Calculated properties

Ni(CH2CHCH2)Cp adsorbed on Ni/Si-terminated NiSi(010) (axes b < a < c) / rev-vdW-DF2 / minimum Ni(ads)-Ni(surf) bond distance: 2.39 Å / shortest C–Ni bond length between adsorbate and surface: 2.14 Å